Simulation summary

IrMoO8W2 in Cmm2 was studied in DFT-PBEsol, where its calculated band-gap energy equals 0.00 eV.
Within TPSS, Al2LaO6Sc in I-42m is found to have a calculated band-gap energy of 3.19 eV.